Compound & Space group & Functional & Result & observed \\
\hline
MoPd$_7$ & No. 139 & revTPSS & density 11.97 g/cm³; states at Fermi level 0.93 per eV per atom & - \\
Ba3Au2O & Cmcm & r²SCAN+rVV10 & density 7.39 g/cm³; energy above competing phases 67 meV/atom; cohesive energy 4.24 eV/atom; states at Fermi level 0.51 per eV per atom & - \\
LiTlZnSe$_2$ & No. 156 & r2SCAN meta-GGA & density 6.01 g/cm³ & - \\
SrZn$_2$N$_2$ & No. 164 & r2SCAN meta-GGA & density 6.10 g/cm³; energy above competing phases -5 meV/atom; cohesive energy 3.29 eV/atom & - \\
Ba3Nb4O12 & Im-3m & r2SCAN meta-GGA & density 6.09 g/cm³; energy above competing phases 11 meV/atom; cohesive energy 6.58 eV/atom; states at Fermi level 0.20 per eV per atom & - \\
orthorhombic InS & No. 58 & r²SCAN+U+rVV10 & density 5.15 g/cm³; energy above competing phases -35 meV/atom & density 5.2 g/cm³ (orthorhombic, 298 K) \\
K$_2$ZrTe$_3$ & No. 14 & r2SCAN meta-GGA & density 4.12 g/cm³; energy above competing phases -19 meV/atom; cohesive energy 3.59 eV/atom & - \\
Li$_3$MgGe & No. 160 & r²SCAN+rVV10 & density 2.32 g/cm³; energy above competing phases 61 meV/atom; cohesive energy 2.43 eV/atom; states at Fermi level 0.19 per eV per atom & - \\